At the rev-vdW-DF2//r2SCAN+rVV10 level, the reaction Ni(CO)4 → Ni(CO)3* + CO (neutral ligand's displacement) on β-Si<sub>3</sub>N<sub>4</sub>(0001) surface with 6.0 NH<sub>2</sub>/nm² and 6.0 NH/nm² (1.50 nm² surface cell) (remark: not checked against measurements) shows an adsorption energy before reaction (negative if bound) of -0.33 eV, a reaction energy (from the separated reactants to the separated products) of 0.49 eV, a reaction energy (from the separated reactants to the separated products, at the best site found) of 0.30 eV, a reaction energy (from the separated reactants to the adsorbed products, before desorption) of 0.43 eV and a desorption energy of the gaseous product of 0.06 eV.

At the rev-vdW-DF2//r2SCAN+rVV10 level, the reaction O-ZnCl* + Sb(SiMe3)3 → O-Zn(Sb(SiMe3)2)* + SiMe3Cl (ligand swap with a co-reactant; following O-H* + ZnCl2 → O-ZnCl* + HCl; the grafted Zn is bonded to one O and one OH of the surface) on hydroxylated (101) surface of α-cristobalite SiO<sub>2</sub>, 4.9 OH nm⁻², all single silanols (1.63 nm² surface cell) (remark: not checked against measurements) shows an adsorption energy before reaction (negative if bound) of -1.39 eV, a reaction energy (from the separated reactants to the separated products) of -0.64 eV, a reaction energy (from the separated reactants to the separated products, at the best site found) of -0.71 eV, a reaction energy (from the separated reactants to the adsorbed products, before desorption) of -1.17 eV and a desorption energy of the gaseous product of 0.53 eV.

According to r2SCAN+rVV10, the etch step *Ga + *SbH2 + HF(g) → *Ga-F + SbH3(g) (HF turning SbH2 into SbH3; once the site has reacted with 2 HF) on bare GaSb(110) (1.58 nm² cell) (remark: not checked against measurements; the reference surface relaxed to a lower form) has an adsorption energy before reaction (negative if bound) of -0.53 eV, a reaction energy (from the separated reactants to the separated products) of 1.08 eV and a reaction energy (from the separated reactants to the adsorbed products, before desorption) of 0.17 eV.

At the HSE06-D3(BJ)//r2SCAN+rVV10 level, the etch step (*Si)GeBr3 + Br2(g) → *SiBr + GeBr4(g) (Br2 breaking the last Ge-Si back bond) on Si(111), with one H on each top Si atom (1.15 nm² cell) (remark: not checked against measurements) shows an adsorption energy before reaction (negative if bound) of -0.46 eV and a reaction energy (from the separated reactants to the separated products) of -1.67 eV.